We ran r2SCAN+U on Gd₄Fe₄O₁₁ (P1, triclinic) and found that its magnetization M is 0.0 Bohr magnetons per atom.
When KCaUCl6 (P-31c) is calculated with r2SCAN+U shifted to the HSE06 gap, the refractive index extrapolated to infinite wavelength is 1.65, the optical permittivity ε_opt is 2.72, the index of refraction at 589 nm is 1.68, the long-wavelength Δn is 0.027, the 589 nm birefringence is 0.032 and the V-number is 24.
When Ca3Ga2As4 (Pnnm) is calculated with r2SCAN meta-GGA, the mean atoms-in-molecules (AIM) basin volume for Ca is 14.3 Å³, the mean atoms-in-molecules (AIM) basin volume for Ga is 16.9 Å³ and the mean atoms-in-molecules (AIM) basin volume for As is 34.7 Å³.
We ran r2SCAN meta-GGA on Rh₃B (Imm2, orthorhombic) and found that its lightness (L*) is 85, its colour parameter a* is 0.00, its CIE 1976 b* coordinate is 0.00 and its CIELAB chroma is 0.00.